Calculated properties

the dissociation of adsorbed CH2CHCCCHCHC into adsorbed CHCHCCCHCHC and H on Ir(100) was studied in rev-vdW-DF2, where its C–H distance in the transition state, breaking bond equals 1.53 Å, its ν_imag of the transition state (magnitude, slab frozen) equals 789 cm^-1, its q_ads(TS), net Bader charge equals -0.83 e and its change in forward activation energy on including zero-point energy equals -0.14 eV.